First-principles data

r2SCAN run on Sn2Co4CuMn in #123 (remark: doubtful: it relaxed to a cell whose proportions differ from the given one's by over 8%) finished: average volume per atom = 13.3 Å3/atom